Simulation summary

With rev-vdW-DF2 on r²SCAN+rVV10 geometries, we obtain for the reaction Si-N + NH3 → Si-NH2 + H-N of one molecule with one Si-N bond in SiOCN (amorphous, 11 at% H, model formula Si40O40N18C10H14) (attack on Si with 1 O, 2 N and 1 C ligands, at one bond of length 1.8 Å selected for a low TS, leaving N bridging 3 Si at 111° and 131° relative to the bond) (remark: the same calculation in r2SCAN+rVV10 missed its lab check on reaction energies; the glass is a bond-switching model) a Δ_rE relative to the infinitely separated molecule and glass, negative if exoergic of -0.40 eV.